Crystal; Case; Method; Remark; Result
Ir adlayer on IrSi(011) with Si termination, indexed with b < a < c; 1.57 nm² surface supercell; rev-vdW-DF2; "not checked against measurements; at best metastable in rev-vdW-DF2; lies above a mixture of thinner and denser layers in rev-vdW-DF2; may be far too high, as forms that rebuild the surface were set aside"; mean formation energy per adsorbate (15.3 per nm², against Ir(s)) 0.57 eV
Cp overlayer on the mixed N/Ti-terminated (100) face of TiN; 1.34 nm² surface supercell; RPBE//rev-vdW-DF2; not checked against measurements; "mean formation energy per adsorbate (0.7 per nm², against CH4(g) and H2(g)) 6.35 eV; mean formation energy per adsorbate (1.5 per nm², against CH4(g) and H2(g)) 6.40 eV; mean formation energy per adsorbate (2.2 per nm², against CH4(g) and H2(g)) 6.42 eV; mean formation energy per adsorbate (3.0 per nm², against CH4(g) and H2(g)) 6.60 eV; mean formation energy per adsorbate (3.7 per nm², against CH4(g) and H2(g)) 7.07 eV; mean formation energy per adsorbate (4.5 per nm², against CH4(g) and H2(g)) 7.43 eV"